Simulation summary

vacuum-separated HfO2 (011) slab containing 8 cation planes and constructed from the non-centrosymmetric orthorhombic structure (space group Pca2_1), spontaneous polarization along c, positive termination gains 1 F⁻ and negative termination has 1 O swapped for F, both per 37 Å² | one-shot HSE06 on r²SCAN+rVV10 orbitals and geometries (remark: not checked against measurements; the k-mesh can miss a band edge) | electron affinity (from the bulk band edge, polarization's positive face): 3.22 eV | electron affinity (from the bulk band edge, polarization's negative face): 1.14 eV